Simulation summary

r2SCAN+rVV10 predicts that the reaction Si-CH3 + H2O → Si-OH + CH4 of one molecule with one Si-CH3 bond in porous organosilica glass (SiCOH) with Me/Si = 2/3 (simulation cell: Si27C18O45H54) (unreacted host alone, ahead of attack on Si (linked to 3 O, 1 C) with C leaving (linked to 3 H, 1 Si, at 111°/111°/112° to the bond), for one representative linkage of 1.84 Å) (remark: the glass is a bond-switching model) has a Bader effective charge of the Si being attacked of 3.17 e and a Bader charge of the leaving carbon of -0.77 e.